decomposition of *HCOOH to *HCO and *OH on C2H5-modified Ru(0001) (C2H5 coverage 4.9 nm⁻²), 1.02 nm² cell; harmonic transition-state theory on r2SCAN+rVV10//rev-vdW-DF2 (remark: the same calculation in rev-vdW-DF2 missed its lab check on clean surfaces' barriers; the layer has a lower arrangement that the search missed; the search may have missed a lower arrangement of the layer; any barrier to entering the layer is left out); log10(reaction probability per collision from the gas) at 300 °C, site blocking by the layer ignored: -0.1
the reaction MoO2(acac)2* → MoO2(acac)* + acac* on Mo(110) precovered with 24.0 B per nm², 1.75 nm² cell, acac: acetylacetonate; harmonic transition-state theory on rev-vdW-DF2 (remark: this method missed its lab check on clean surfaces' barriers; the search may have missed a lower arrangement of the layer; the saddle is mainly another motion than the bond's breaking; may be too fast, as any rise to the separated fragments isn't counted); log10 of the reactive sticking coefficient at 300 °C: 0.0